Calculated properties

r2SCAN on r2SCAN+rVV10 geometries gives one Ar atom in amorphous Si2N2O (at one cell's lowest site, centred 2.42 Å from the nearest atom of the undisturbed glass, closest contact Ar to O 2.61 Å) (remark: not checked against measurements; a learned potential made the glass) a solution energy (from the free gas, negative if bound) of 1.13 eV.